Calculated properties

At the LAK level, WMoSe2Te2 [P-6m2] (uniaxially strained by +0.75% along [1-100]) shows a hole effective mass (harmonic mean over directions) of 0.990 m_e.
According to PBE, HgSO4 [F-43m] (remark: doubtful) has a hole effective mass (harmonic mean over directions) of 7.046 m_e.
At the LDA level, B3N2P [Imm2] (uniaxially strained by +1.6% along [100]) (remark: doubtful) shows a hole effective mass (harmonic mean over directions) of 0.354 m_e.
According to PBE+D3(BJ), SiGe3N4O2 [P1] (-0.8% uniaxial strain along [010]) (remark: doubtful) has a hole effective mass (harmonic mean over directions) of 2.674 m_e.